Simulation summary

The (010) surface of Au2O3 (space group Fdd2) (ending in O over Au, from the bulk band edges) was studied in HSE06, where its ionization potential equals 7.44 eV.

Y2Br5 (space group P2_1/m) was studied in HSE06, where its computed layer band gap equals 1.07 eV.

The (100) facet of Sc3Hf2Si4 (space group P4_12_12) (Si-terminated, with a half-occupied layer of Sc2Hf2 and ScHfSi beneath) was studied in r²SCAN, where its outer atoms move out from slab middle (Si) equals -0.07 Å.

A neutral Se vacancy in TeSe2 (space group C2) (under selenium-rich conditions) was studied in r2SCAN+rVV10, where its defect formation energy equals 1.31 eV.

Within r2SCAN+rVV10 with HSE06 band edges, a Nd dopant on a Sn site in tin monotelluride (space group Pnma) (growth conditions giving the lowest defect formation energy) is found to have a formation energy with Fermi level at valence band top (charge +1) of 0.14 eV and a formation energy with Fermi level at valence band top (charge 0) of 0.60 eV.

S on N's site in SrNH (space group Pnma) was studied in r2SCAN with HSE06 band edges (remark: further charges may be stable), where its transition level above valence band (+1/-1) equals 2.52 eV and its transition level below conduction band (+1/-1) equals 0.65 eV.

Within r2SCAN+U+rVV10, Mn2PdO6 (space group C2/m) is found to have a layer thickness between outermost nuclei of 1.98 Å, a layer strain when freed of -0.3 %, a layer spacing in the crystal of 4.37 Å and a shortest contact between layers of 2.85 Å.

Within r2SCAN with HSE06 band edges, a Ga dopant on a Ti site in potassium metatitanate (space group Cmcm) (growth conditions giving the lowest defect formation energy) is found to have a formation energy with Fermi level in mid gap of 0.48 eV.

Li on Mg's site in MgTe (space group F-43m) was studied in r2SCAN+rVV10 with HSE06 band edges (remark: further charges may be stable), where its transition level above valence band (0/-1) equals 0.90 eV and its transition level below conduction band (0/-1) equals 2.43 eV.

Within r²SCAN, the (0001) facet of NdPtSn (space group P-62m) (Pt2Sn3-terminated, with Nd3Pt beneath and, on the other side, Nd3Pt-terminated, with Pt2Sn3 beneath) is found to have a mean surface energy of 1.44 J/m² and a mean tensile surface stress averaged over directions of 1.4 N/m.

The (010) facet of Sr4AlTaO8 (space group Cmmm) (Sr2O2-terminated, with AlTaO4 beneath, from the bulk band edges) was studied in r²SCAN, where its electron affinity equals -0.07 eV.

AmS2I2 (space group P-1) was studied in r2SCAN+rVV10, where its layer thickness between outermost nuclei equals 4.12 Å, its layer spacing in the crystal equals 6.89 Å and its shortest contact between layers equals 3.67 Å.

The (100) facet of Mo2CrB2 (space group P4/mbm) (terminated by a half-occupied layer of Cr, with B beneath) was studied in r²SCAN, where its outer atoms move out from slab middle (Cr) equals 0.14 Å.

Within r²SCAN, O on N's site next to P on Si's site in beta-Si3N4 (space group P63/m) (remark: some electrons of O_N–P_Si(-4) may be the host's own; O_N–P_Si(-4) may not be converged; the host may rearrange around O_N(-1); some electrons of P_Si(-3) may be the host's own) is found to have a binding energy (positive if they attract) (O_N(-1) + P_Si(-3) → O_N–P_Si(-4)) of 1.11 eV.

Within r²SCAN, the (112) facet of EuAuIn4 (space group Cmcm) (In-terminated, with Au beneath) is found to have an outer atoms move out from slab middle (In) of 0.12 Å.

Within HSE06, a Zr dopant on a La site in LaYZn2As2O2 (space group P4mm) is found to have a transition level above valence band (+1/0) of 1.37 eV and a transition level below conduction band (+1/0) of 0.20 eV.